Crystal & Symmetry & Functional & Magnetization M [μB per atom] \\
\hline
Sc4GeN3 & P63/mmc & r²SCAN+rVV10 & 0.0 \\